Computed values

Crystal & Symmetry & Case & Theory & Remark & Specific surface energy [J m-2] \\
\hline
Zn3MgO4 & R-3m & (11-20) surface plane, slab thickness = 6.1 Å & rigid-ion Morse (force field) & - & 1.94 \\
Y2MgC2 & P-6m2 & (11-20) surface plane, slab thickness = 5.6 Å & r2SCAN meta-GGA & doubtful: it includes the strain energy of another functional's geometry & 1.37 \\
WGeSi & Cmmm & (010) surface plane, slab thickness = 12.0 Å & MACE-MPA-0 (machine-learned potential) & - & 1.68 \\
fluorite-type CoSi2 & Fm-3m & (111) surface plane, slab thickness = 12.2 Å & DFT (PBE) & doubtful: it includes the strain energy of another functional's geometry & 1.52 \\